First-principles data

Task: estimate the GGA-PBEsol result for a neutral Au-on-Ga antisite (AuGa) in GaAu3Mg4 [P4/mmm] (32-atom cell, from the pure elements) (remark: doubtful).
Answer: formation enthalpy -1.09 eV

Q: What does LDA give for a neutral Al vacancy (next to 4 Sb) in GaAl4PSb4 [Cm] (30-atom cell, from the pure elements) (remark: doubtful: it includes the strain energy of another functional's geometry)?
A: The formation enthalpy is 2.57 eV.

Task: estimate the HSE06 result for a neutral Cd-on-S antisite (CdS) in Hg2CdSTe2 [C2] (24-atom cell, from the pure elements) (remark: doubtful: it includes the strain energy of another functional's geometry).
Answer: formation enthalpy 1.61 eV

Q: What does MACE-MPA-0 (machine-learned potential) give for neutral interstitial Ag (Ag_i) in Ag7Pd2Ba3 [C2/m] (36-atom cell, from the pure elements)?
A: The formation enthalpy is 1.50 eV.